Calculated properties

HSE06 on r2SCAN geometries run on a-InGaZnO₄ model prepared by cooling at 3 K/ps, In atom (with a share of the trapped electrons; neighbours O at 2.13, 2.21, 2.24, 2.27 and 2.47 Å; nearest metal In at 2.84 Å; 5.51 Å from the defect) at an O vacancy holding one H (charge -1; as H on metal; the missing O was bonded to 1 In, 1 Ga and 2 Zn; nearest metals Zn at 1.6 Å, Zn at 1.9 Å, Ga at 2.2 Å, In at 2.6 Å and Ga at 3.0 Å) (remark: such values missed their lab check, which had only other elements; a learned potential made the glass; metals trap two of the electrons, and in HSE06 such forms are almost never as stable as charge +1; the sign means little, as η is near 1) finished: quadrupole coupling C_Q of ¹¹⁵In = 259 MHz, field-gradient asymmetry η = 0.90